Relaxed structures from a DFT study of Fe on Al's site at the threading mixed (a+c) dislocation in AlN (P63mc)

They can include metastable forms and reference structures, such as a clean host or a free molecule. Learned potentials proposed many of the starting structures, and made any amorphous part.

The defect in the dipole's cell (Al335FeN336, charge -1, net moment 4 μB), relaxed in r2SCAN:
672
Lattice="18.421 -18.8895 1.8583 18.7425 18.8895 -2.6399 0 0 9.9566" pbc="T T T"
N 16.707 11.739 -1.48
N 22.89 11.66 -1.548
Al 27.495 7.228 -1.397
N 19.826 11.705 -1.432
N 15.343 14.488 -1.397
Al 25.939 9.852 -1.265
N 18.462 14.435 -1.255
N 21.551 14.382 -1.285
Al 13.499 9.957 -1.162
Al 24.437 7.21 -1.076
Al 26.073 4.58 -1.038
Al 15.112 7.21 -1.004
Al 22.873 9.875 -1.001
Al 24.458 12.521 -1.02
N 20.381 17.105 -0.981
N 17.293 17.177 -0.971
Al 18.26 7.219 -0.887
Al 21.367 7.206 -0.911
Al 16.653 9.928 -0.948
Al 19.782 9.903 -0.897
Al 15.138 12.682 -0.947
Al 27.885 2.025 -0.773
Al 16.836 4.519 -0.798
Al 19.96 4.521 -0.769
Al 23.039 4.522 -0.84
Al 18.289 12.615 -0.806
Al 21.398 12.575 -0.827
Al 31.381 1.255 -0.702
Al 24.844 1.851 -0.673
Al 34.473 0.978 -0.64
Al 18.682 1.821 -0.577
Al 21.768 1.821 -0.6
Al 16.92 15.348 -0.619
Al 20.055 15.29 -0.584
Al 29.574 -0.503 -0.533
Al 23.588 -0.878 -0.382
Al 26.658 -0.804 -0.394
N 31.869 4.661 -0.283
Al 18.888 18.015 -0.279
Al 9.438 0.453 -0.072
Al 33.416 3.701 -0.087
N 7.096 4.415 -0.015
Al 28.605 -3.473 0.075
Al 6.546 0.776 0.053
Al 3.486 0.866 0.06
Al 27.189 -6.245 0.171
Al 13.18 -3.684 0.241
N 8.839 7.101 0.302
Al 5.429 3.537 0.388
N 29.029 4.598 0.363
Al 30.34 -6.117 0.523
N 10.376 4.27 0.481
N 27.454 7.234 0.482
N 10.411 9.92 0.452
N 8.717 -4.671 0.637
Al 8.62 3.434 0.602
N 25.904 9.874 0.62
Al 11.769 -6.378 0.717
Al 7.198 6.209 0.7
N 11.968 7.117 0.65
N 7.171 -7.279 0.795
Al 30.597 3.754 0.786
N 26.061 4.558 0.842
N 24.419 7.21 0.811
N 13.526 9.947 0.755
Fe 32.022 -3.47 0.927
Al 29.036 6.367 0.9
N 15.128 7.194 0.909
N 22.853 9.888 0.891
N 24.414 12.557 0.868
Al 10.259 -9.026 0.987
Al 10.272 -3.885 1.007
N 32.646 -1.45 0.954
N 13.679 4.411 0.964
Al 10.366 6.128 1.041
N 18.27 7.211 1.017
N 21.367 7.203 0.985
Al 27.478 8.994 1.047
N 16.665 9.929 0.959
N 19.78 9.908 1.003
N 15.161 12.689 0.966
N 27.919 1.95 1.113
N 16.856 4.496 1.11
N 19.976 4.507 1.132
N 23.047 4.509 1.053
N 18.288 12.627 1.098
N 21.374 12.598 1.069
Al 8.743 -6.42 1.208
N 5.817 -4.576 1.166
N 31.348 1.527 1.183
N 24.863 1.826 1.227
Al 11.943 8.981 1.188
N 29.555 -0.517 1.344
N 34.487 1.075 1.267
N 12.501 1.61 1.331
N 15.607 1.762 1.316
N 18.702 1.802 1.326
N 21.788 1.803 1.3
Al 25.99 6.343 1.316
Al 13.531 11.793 1.344
N 20.024 15.325 1.317
N 16.934 15.378 1.292
Al 27.635 3.741 1.398
Al 13.558 6.262 1.415
Al 24.41 8.984 1.374
N 7.791 -1.972 1.499
N 20.525 -0.907 1.535
N 23.605 -0.899 1.518
N 26.663 -0.831 1.5
Al 12.162 3.441 1.541
Al 22.931 6.307 1.547
Al 15.078 9.029 1.454
Al 22.907 11.653 1.54
N 4.72 -1.836 1.602
N 11.318 -1.333 1.635
N 14.352 -0.996 1.639
N 17.44 -0.918 1.573
Al 34.252 -0.768 1.624
Al 24.621 3.634 1.645
Al 16.715 6.318 1.596
Al 19.84 6.315 1.635
Al 18.22 9.019 1.579
Al 21.331 8.993 1.553
Al 16.689 11.74 1.586
Al 19.823 11.694 1.645
N 18.861 18.06 1.62
N 22.323 -14.387 1.712
N 19.207 -14.337 1.731
Al 7.378 -3.753 1.729
N 22.343 -3.618 1.735
Al 15.323 3.585 1.718
Al 15.278 14.5 1.679
N 19.245 -3.613 1.759
N 25.468 -3.592 1.793
Al 31.314 -0.49 1.763
N 9.412 0.484 1.791
Al 18.453 3.616 1.777
Al 21.552 3.613 1.755
N 33.388 3.809 1.789
Al 18.441 14.404 1.813
Al 21.538 14.359 1.797
Al 18.827 -17.979 1.944
N 16.155 -14.268 1.893
N 20.935 -11.685 1.876
N 24.082 -11.735 1.931
N 22.552 -9.018 1.937
N 20.942 -6.316 1.88
N 24.067 -6.321 1.913
N 16.176 -3.634 1.871
N 6.556 0.816 1.943
Al 23.373 0.918 1.939
Al 26.464 0.995 1.878
Al 29.532 1.352 1.911
N 17.838 -11.642 1.98
N 19.433 -8.99 1.965
N 17.846 -6.307 1.968
Al 4.384 -3.645 1.978
N 28.631 -3.452 1.963
Al 14.128 0.834 2.013
N 3.507 0.898 1.959
Al 17.199 0.899 1.994
Al 20.284 0.908 1.977
Al 33.018 2.031 2.036
N 16.346 -8.979 2.141
N 25.698 -9.026 2.054
N 27.22 -6.258 2.083
N 13.155 -3.76 2.108
Al 17.283 17.132 2.103
Al 20.358 17.075 2.095
Al 20.729 -15.298 2.215
N 14.781 -6.341 2.194
Al 19.021 -1.801 2.212
Al 22.106 -1.8 2.185
Al 25.2 -1.764 2.191
Al 28.294 -1.631 2.18
Al 11.172 0.522 2.178
Al 17.661 -15.261 2.299
N 14.77 -11.61 2.262
Al 15.949 -1.824 2.288
Al 9.482 -1.485 2.333
Al 6.336 -1.02 2.278
Al 3.231 -0.925 2.331
N 5.452 3.572 2.295
Al 22.476 -12.616 2.426
Al 20.818 -4.505 2.38
Al 23.937 -4.496 2.398
Al 12.899 -1.97 2.4
Al 19.375 -12.581 2.456
Al 20.987 -9.901 2.516
N 13.27 -8.975 2.46
Al 19.409 -7.198 2.53
Al 22.512 -7.21 2.496
N 30.422 -6.129 2.455
Al 17.744 -4.505 2.459
Al 27.123 -4.405 2.53
N 8.633 3.436 2.491
Al 17.904 -9.878 2.627
Al 24.11 -9.927 2.555
Al 25.656 -7.19 2.594
N 11.719 -6.346 2.596
Al 8.187 1.593 2.648
N 30.427 3.745 2.569
N 7.225 6.225 2.61
Al 16.32 -12.538 2.652
N 11.732 -11.605 2.683
Al 27.253 -9.941 2.746
Al 16.348 -7.203 2.701
Al 14.721 -4.552 2.661
Al 5.104 1.741 2.654
Al 2.019 1.802 2.658
Al 28.813 -7.104 2.848
N 10.148 -3.666 2.776
Al 31.964 4.636 2.84
N 28.958 6.37 2.782
Al 14.842 -9.859 2.891
N 10.21 -9.001 2.867
N 27.425 8.982 2.932
Al 13.299 -7.213 3.02
Al 7.098 4.376 3.047
N 10.421 6.125 2.963
Al 13.296 -12.505 3.053
N 8.691 -6.367 3.087
Al 11.706 -4.559 3.11
Al 30.566 -4.278 3.051
N 32.234 -3.34 3.071
N 11.976 8.96 3.105
N 25.93 6.315 3.204
Al 11.792 -9.864 3.278
N 27.524 3.676 3.264
N 13.586 6.243 3.326
N 24.371 8.969 3.264
N 13.554 11.787 3.26
N 12.144 3.449 3.434
N 22.889 6.283 3.442
Al 8.809 7.09 3.361
N 15.097 9.019 3.365
N 21.313 8.985 3.449
N 22.892 11.659 3.43
Al 10.265 -7.255 3.458
N 34.248 -0.728 3.512
N 24.552 3.594 3.538
Al 29.089 4.628 3.467
N 16.712 6.301 3.501
N 19.817 6.296 3.535
N 18.222 9.013 3.482
Al 10.382 9.913 3.511
N 16.713 11.742 3.494
N 19.83 11.701 3.545
N 7.284 -3.669 3.595
N 31.306 -0.484 3.623
N 15.302 3.562 3.625
Al 10.422 4.299 3.566
Al 27.49 7.236 3.581
N 15.33 14.503 3.608
N 18.419 3.589 3.681
N 21.504 3.581 3.654
Al 11.951 7.131 3.71
Al 25.938 9.854 3.713
N 18.472 14.424 3.72
N 21.554 14.38 3.693
N 18.845 -17.939 3.846
Al 8.835 -4.63 3.754
N 23.323 0.88 3.841
N 26.42 0.952 3.78
N 29.512 1.32 3.798
Al 13.502 9.95 3.819
Al 7.22 -7.264 3.891
N 4.326 -3.601 3.869
Al 32.645 -1.637 3.947
N 14.102 0.799 3.908
N 17.163 0.865 3.893
N 20.24 0.874 3.878
N 33.02 2.068 3.917
Al 26.07 4.58 3.942
Al 24.435 7.21 3.902
Al 13.657 4.456 4.025
Al 15.113 7.209 3.975
Al 16.655 9.928 4.029
Al 22.873 9.875 3.978
Al 24.458 12.521 3.958
Al 15.145 12.666 4.028
N 20.385 17.102 3.998
N 17.304 17.161 4.007
N 20.748 -15.267 4.117
N 18.979 -1.834 4.112
N 22.067 -1.832 4.086
N 25.165 -1.801 4.093
N 28.26 -1.687 4.081
N 11.154 0.552 4.053
Al 23.038 4.522 4.139
Al 18.26 7.219 4.091
Al 21.367 7.206 4.067
Al 19.784 9.901 4.082
N 17.67 -15.215 4.194
N 15.908 -1.862 4.184
N 9.426 -1.381 4.235
N 6.283 -0.967 4.181
N 3.186 -0.878 4.232
Al 27.881 2.033 4.213
Al 16.836 4.518 4.18
Al 19.959 4.521 4.21
Al 18.295 12.608 4.174
Al 21.401 12.574 4.151
N 22.488 -12.594 4.329
Al 5.831 -4.6 4.263
N 20.787 -4.527 4.28
N 23.918 -4.519 4.305
N 12.88 -2.023 4.279
Al 34.483 0.994 4.336
Al 31.389 1.272 4.308
Al 24.844 1.851 4.307
N 19.377 -12.556 4.352
N 20.981 -9.892 4.415
N 19.384 -7.205 4.426
N 22.5 -7.217 4.4
N 17.701 -4.532 4.353
N 27.109 -4.448 4.448
Al 29.583 -0.493 4.448
Al 12.502 1.677 4.401
Al 15.591 1.794 4.391
Al 18.682 1.821 4.402
Al 21.769 1.821 4.378
Al 16.953 15.339 4.366
Al 20.061 15.287 4.395
N 16.308 -12.503 4.538
N 17.884 -9.867 4.519
N 24.118 -9.924 4.463
N 25.658 -7.208 4.507
N 14.66 -4.586 4.545
N 8.138 1.655 4.54
Al 17.359 -17.026 4.577
N 16.307 -7.211 4.59
Al 7.738 -2.046 4.597
Al 17.426 -0.893 4.65
Al 20.509 -0.889 4.612
Al 23.593 -0.879 4.596
Al 26.667 -0.806 4.584
N 1.982 1.847 4.558
N 5.067 1.789 4.554
N 27.275 -9.958 4.662
Al 4.69 -1.869 4.679
Al 11.288 -1.214 4.73
Al 14.34 -0.953 4.715
N 31.892 4.697 4.706
Al 18.892 18.011 4.699
Al 19.245 -14.369 4.813
Al 22.343 -14.417 4.786
N 14.807 -9.853 4.776
N 28.829 -7.145 4.764
Al 19.236 -3.595 4.838
Al 22.33 -3.599 4.809
N 13.258 -12.481 4.932
N 13.243 -7.235 4.904
N 30.379 -4.306 4.937
Al 25.46 -3.566 4.86
Al 9.438 0.452 4.906
Al 33.42 3.712 4.898
Al 16.214 -14.302 4.987
Al 20.95 -11.697 4.954
Al 24.077 -11.746 5
Al 19.446 -8.987 5.046
Al 22.549 -9.015 5.011
Al 20.937 -6.302 4.957
Al 24.053 -6.304 4.986
N 11.623 -4.635 4.979
Al 16.177 -3.607 4.955
Al 6.547 0.776 5.031
Al 3.488 0.867 5.038
N 7.096 4.414 4.963
Al 17.876 -11.655 5.067
Al 25.679 -9.024 5.121
Al 17.854 -6.293 5.052
Al 28.655 -3.472 5.057
N 11.744 -9.874 5.16
Al 16.376 -8.974 5.229
Al 27.195 -6.245 5.15
Al 13.18 -3.683 5.219
N 10.207 -7.28 5.338
Al 14.803 -6.321 5.287
N 28.986 4.644 5.326
N 8.837 7.097 5.279
Al 14.83 -11.621 5.352
Al 5.429 3.536 5.366
N 10.406 9.909 5.426
Al 30.36 -6.138 5.498
N 10.376 4.269 5.459
N 27.444 7.249 5.462
Al 13.315 -8.985 5.554
N 8.717 -4.67 5.615
Al 8.62 3.434 5.58
N 11.967 7.114 5.628
N 25.9 9.88 5.598
Al 11.769 -6.376 5.695
Al 30.563 3.873 5.718
Al 7.197 6.208 5.678
N 13.522 9.942 5.735
Al 11.788 -11.624 5.781
N 7.171 -7.277 5.773
N 26.058 4.559 5.823
N 24.416 7.212 5.789
N 24.412 12.559 5.846
N 32.64 -1.571 5.87
N 13.679 4.41 5.942
Al 29.023 6.397 5.886
N 15.128 7.193 5.888
N 16.665 9.926 5.936
N 22.851 9.89 5.87
N 15.155 12.666 5.934
Al 10.257 -9.023 5.963
Al 10.272 -3.883 5.984
Al 32.253 -3.401 6.041
N 23.046 4.509 6.032
Al 10.366 6.126 6.019
N 18.27 7.21 5.995
N 21.366 7.203 5.964
Al 27.474 9.004 6.029
N 19.779 9.908 5.982
N 21.371 12.599 6.047
N 5.818 -4.576 6.144
N 27.93 1.955 6.096
N 16.856 4.496 6.088
N 19.976 4.507 6.11
N 18.283 12.626 6.078
Al 8.743 -6.419 6.186
N 34.495 1.04 6.241
N 31.412 1.394 6.204
N 24.867 1.825 6.205
Al 11.94 8.976 6.168
N 29.559 -0.544 6.319
N 12.501 1.61 6.309
N 15.607 1.762 6.295
N 18.703 1.802 6.304
N 21.79 1.803 6.279
Al 25.985 6.346 6.295
Al 13.515 11.792 6.323
N 20.014 15.323 6.296
N 16.911 15.369 6.265
Al 27.634 3.747 6.385
Al 13.558 6.261 6.394
Al 15.076 9.028 6.432
Al 24.408 8.985 6.353
N 17.327 -16.982 6.475
N 7.791 -1.971 6.477
N 20.526 -0.907 6.513
N 23.606 -0.899 6.495
N 26.668 -0.838 6.479
Al 12.162 3.44 6.519
Al 22.929 6.308 6.526
Al 21.33 8.994 6.532
Al 22.905 11.655 6.518
N 4.721 -1.836 6.581
N 11.318 -1.333 6.613
N 14.352 -0.996 6.617
N 17.44 -0.918 6.551
Al 34.251 -0.802 6.581
Al 24.619 3.633 6.623
Al 16.715 6.318 6.574
Al 19.839 6.315 6.613
Al 18.219 9.018 6.557
Al 16.684 11.734 6.569
Al 19.82 11.694 6.625
N 18.851 18.056 6.597
N 22.324 -14.387 6.69
N 19.21 -14.334 6.709
Al 7.379 -3.752 6.708
N 19.246 -3.613 6.737
N 22.344 -3.617 6.713
Al 31.324 -0.531 6.731
Al 15.323 3.584 6.696
Al 21.552 3.613 6.733
Al 15.251 14.465 6.661
N 16.177 -3.633 6.849
N 25.471 -3.592 6.767
N 9.412 0.484 6.769
Al 18.453 3.616 6.755
N 33.397 3.783 6.768
Al 18.428 14.403 6.798
Al 21.533 14.359 6.776
Al 18.831 -17.976 6.922
N 16.159 -14.262 6.872
N 20.936 -11.684 6.855
N 24.082 -11.736 6.909
N 19.434 -8.988 6.943
N 22.552 -9.018 6.915
N 17.847 -6.306 6.947
N 20.942 -6.315 6.858
N 24.066 -6.321 6.892
N 6.557 0.816 6.921
N 3.508 0.897 6.937
Al 23.375 0.918 6.917
Al 26.472 0.993 6.854
Al 29.564 1.352 6.876
N 17.841 -11.64 6.959
N 25.696 -9.029 7.032
Al 4.386 -3.645 6.956
N 28.652 -3.48 6.958
Al 14.128 0.834 6.991
Al 17.199 0.899 6.972
Al 20.284 0.908 6.955
Al 33.034 2.001 7.01
N 16.348 -8.975 7.119
N 27.215 -6.266 7.06
N 13.155 -3.759 7.086
Al 17.271 17.126 7.082
Al 20.351 17.074 7.074
Al 20.731 -15.297 7.193
N 14.776 -11.599 7.238
N 14.782 -6.34 7.172
Al 19.021 -1.801 7.191
Al 22.106 -1.799 7.163
Al 25.199 -1.764 7.169
Al 28.294 -1.639 7.162
Al 11.172 0.522 7.156
Al 17.665 -15.255 7.279
Al 15.949 -1.823 7.266
Al 9.482 -1.485 7.312
Al 6.337 -1.02 7.256
Al 3.233 -0.925 7.31
N 5.452 3.571 7.273
Al 19.377 -12.579 7.435
Al 22.476 -12.617 7.404
N 13.272 -8.972 7.438
N 30.398 -6.163 7.408
Al 17.744 -4.504 7.438
Al 20.818 -4.505 7.358
Al 23.936 -4.496 7.375
Al 12.899 -1.969 7.378
Al 20.987 -9.901 7.494
Al 24.109 -9.929 7.534
Al 19.41 -7.197 7.508
Al 22.511 -7.21 7.474
Al 27.107 -4.415 7.507
N 8.633 3.435 7.47
N 30.427 3.712 7.488
Al 16.322 -12.533 7.63
Al 17.905 -9.877 7.605
Al 25.651 -7.194 7.573
N 11.719 -6.344 7.574
Al 14.721 -4.551 7.639
Al 8.188 1.593 7.627
Al 5.105 1.741 7.633
Al 2.02 1.8 7.636
N 7.224 6.224 7.588
N 11.73 -11.596 7.662
Al 27.249 -9.946 7.724
Al 16.349 -7.2 7.679
N 10.208 -8.997 7.845
Al 28.801 -7.124 7.826
N 10.147 -3.665 7.755
Al 31.966 4.604 7.808
N 28.965 6.354 7.767
Al 14.846 -9.852 7.87
N 32.145 -3.459 7.92
N 10.42 6.124 7.942
N 27.427 8.978 7.913
Al 13.305 -12.476 8.038
Al 13.3 -7.209 7.998
Al 30.392 -4.312 7.973
Al 7.098 4.375 8.026
N 8.69 -6.365 8.065
Al 11.706 -4.557 8.088
N 11.974 8.959 8.085
N 27.533 3.677 8.249
N 25.931 6.315 8.181
N 24.371 8.969 8.242
N 13.538 11.797 8.24
Al 11.791 -9.856 8.256
N 13.586 6.242 8.305
Al 8.809 7.089 8.34
N 15.094 9.021 8.343
Al 10.264 -7.251 8.436
N 12.144 3.449 8.412
N 22.89 6.284 8.42
N 21.312 8.986 8.428
N 34.217 -0.763 8.473
N 24.554 3.594 8.515
Al 10.422 4.299 8.544
Al 29.117 4.603 8.458
N 16.712 6.302 8.48
N 19.817 6.296 8.513
N 18.22 9.012 8.461
Al 10.38 9.912 8.492
N 7.282 -3.668 8.574
N 31.295 -0.535 8.601
N 15.302 3.562 8.603
N 21.504 3.582 8.632
Al 8.834 -4.628 8.732
N 18.419 3.589 8.659
Al 11.951 7.131 8.689
N 18.85 -17.944 8.824
N 4.322 -3.6 8.848
N 23.322 0.88 8.818
N 26.417 0.951 8.756
N 29.511 1.303 8.757
Al 7.218 -7.26 8.87
N 14.101 0.799 8.886
N 17.163 0.865 8.871
N 20.239 0.874 8.856
N 33.019 2.047 8.888
Al 32.635 -1.646 9.037
N 11.154 0.552 9.032
Al 13.657 4.456 9.003
N 20.749 -15.269 9.096
N 18.978 -1.834 9.09
N 22.063 -1.832 9.064
N 25.158 -1.801 9.071
N 28.244 -1.69 9.058
N 17.672 -15.224 9.173
Al 5.828 -4.599 9.241
N 15.907 -1.863 9.162
N 9.425 -1.38 9.214
N 6.281 -0.966 9.159
N 3.182 -0.879 9.21
N 19.376 -12.559 9.331
N 22.488 -12.594 9.307
N 17.7 -4.533 9.331
N 20.784 -4.528 9.258
N 23.908 -4.52 9.282
N 12.88 -2.024 9.257
N 20.98 -9.893 9.394
N 24.116 -9.925 9.442
N 19.383 -7.206 9.405
N 22.498 -7.218 9.378
N 27.072 -4.454 9.418
Al 12.502 1.677 9.379
Al 15.591 1.794 9.369
N 16.306 -12.509 9.516
N 17.883 -9.869 9.497
N 25.652 -7.212 9.486
N 14.659 -4.587 9.523
N 8.138 1.655 9.518
N 1.979 1.845 9.536
N 5.065 1.789 9.533
Al 17.36 -17.038 9.553
N 27.272 -9.961 9.641
N 16.305 -7.214 9.568
Al 7.737 -2.045 9.576
Al 17.425 -0.893 9.628
Al 20.507 -0.888 9.59
N 28.818 -7.155 9.744
Al 4.687 -1.869 9.658
Al 11.287 -1.214 9.708
Al 14.339 -0.953 9.693
Al 19.245 -14.372 9.791
Al 22.343 -14.417 9.764
N 14.806 -9.859 9.756
N 30.251 -4.345 9.825
Al 19.233 -3.595 9.816
Al 22.324 -3.599 9.788
Al 25.443 -3.567 9.842
N 13.259 -12.498 9.914
Al 20.949 -11.698 9.933
N 13.243 -7.237 9.883
Al 20.936 -6.303 9.936
Al 16.176 -3.608 9.934
Al 16.215 -14.31 9.965
Al 17.874 -11.658 10.045
Al 24.077 -11.747 9.978
Al 19.445 -8.988 10.025
Al 22.548 -9.016 9.989
Al 17.852 -6.294 10.03
Al 24.05 -6.305 9.964
N 11.622 -4.637 9.957
N 11.744 -9.88 10.138
Al 25.678 -9.025 10.099
Al 16.374 -8.977 10.208
Al 14.829 -11.63 10.335
N 10.207 -7.282 10.316
Al 14.803 -6.322 10.266
Al 13.314 -8.988 10.533
Al 11.793 -11.631 10.762
N 17.319 -16.994 11.451
